First-principles data

SiH3SiH2 on Si-precovered Ru(10-15) (5.9 Si/nm²), lateral cell area: 1.35 nm²
functional: r2SCAN+rVV10//rev-vdW-DF2
remark: the same calculation in rev-vdW-DF2 missed its lab check on clean surfaces; an adsorbate has partly split
formation energy (against SiH4(g) and H2(g)): -4.20 eV

COOH(ads) on Rh(111) at a preadsorbed hfac coverage of 1.3 nm⁻², 1.57 nm² cell, hfac: hexafluoroacetylacetonate
functional: rev-vdW-DF2
remark: this method missed its lab check on clean surfaces
formation energy (against H2O(g), CH4(g) and H2(g)): 0.97 eV